Computed values

With r²SCAN, we obtain for a Li_i^× center in Al2GaN3 [P3m1, trigonal] (24-site supercell, all Δμ = 0 relative to the elemental phases) (remark: doubtful: it includes the strain energy of another functional's geometry) a formation energy of 2.81 eV.
With PET-OMat-S (machine-learned potential), we obtain for a Ti_Ag^× center in TiAg2BaS4 [I222, orthorhombic] (32-site supercell, all Δμ = 0 relative to the elemental phases) a formation energy of -0.48 eV.
With RPBE, we obtain for a v_Si^× center in fluorite-type nickel disilicide (supercell of 24 atoms, under nickel-rich conditions) (remark: doubtful: it includes the strain energy of another functional's geometry) a formation energy of 0.28 eV.
Calculations on a Zn_Cd^× center (site 3 of 3) in ZnCdS2 [P3m1, trigonal] (36-site supercell, all Δμ = 0 relative to the elemental phases) with GGA-PBEsol yield a formation energy of -0.49 eV.
Calculations on a v_S^× center in In2SeS [P-3m1, trigonal] ((0001) biaxial strain ε = -1.5%, 32-atom cell, relative to the pure elements) with PBE+D3(BJ) yield a formation energy of 2.48 eV.
Calculations on a v_Si^× center (6-fold site) in GeSi5N8 [R-3m, rhombohedral] (28-site supercell, all Δμ = 0 relative to the elemental phases) with r²SCAN (remark: doubtful) yield a formation energy of 9.19 eV.
With vdW-DF-cx, we obtain for a Hg_Cd^× center in Hg3CdSeTe3 [Pmm2, orthorhombic] (32-site supercell, all Δμ = 0 relative to the elemental phases) (remark: doubtful: it includes the strain energy of another functional's geometry) a formation energy of 0.33 eV.
Calculations on a neutral As-on-Ag antisite in SrAgAs [P63/mmc] (24-atom cell, from the pure elements) with PET-MAD-S 1.6+D3(BJ) (machine-learned potential) yield a formation energy of 0.80 eV.
With r²SCAN, we obtain for a v_Pd^× center in Ni3PdGe2Si2 [Pm, monoclinic] (32-site supercell, all Δμ = 0 relative to the elemental phases) (remark: doubtful: it includes the strain energy of another functional's geometry) a formation energy of 1.90 eV.
With rev-vdW-DF2, we obtain for a W_Te^× center (next to 3 Mo) in MoWSe2Te2 [P3m1, trigonal] (24-site supercell, all Δμ = 0 relative to the elemental phases) a formation energy of 4.75 eV.
Calculations on a Br_i^× center in NaKBr2F8 [I422, tetragonal] (24-site supercell, all Δμ = 0 relative to the elemental phases) with revPBE+D3(BJ) (remark: doubtful: it includes the strain energy of another functional's geometry) yield a formation energy of 1.22 eV.
Calculations on a v_N^× center (next to 2 Ga and 2 In) in AlGaInN3 [Imm2, orthorhombic] (30-site supercell, all Δμ = 0 relative to the elemental phases) with GGA-PBEsol yield a formation energy of 2.38 eV.
With GGA-PBEsol, we obtain for a neutral Sr vacancy (6-fold site) in Sr2SnS4 [Ama2] (28-atom cell, from the pure elements) (remark: doubtful: it includes the strain energy of another functional's geometry) a formation energy of 7.20 eV.
With SevenNet-0 (machine-learned potential), we obtain for an Y_Ba^× center in double perovskite BYNO (30-site supercell, all Δμ = 0 relative to the elemental phases) a formation energy of 1.44 eV.
Calculations on a v_Si^× center (site 1 of 7) in Sn3Si7 [Cm, monoclinic] (supercell of 30 atoms, under tin-rich conditions) with PET-OMat-S (machine-learned potential) yield a formation energy of 1.77 eV.
With SevenNet-0+D3(BJ) (machine-learned potential), we obtain for a H_i^× center in rock salt sodium fluoride [Fm-3m, cubic] (supercell of 32 atoms, under fluorine-rich conditions) a formation energy of 2.62 eV.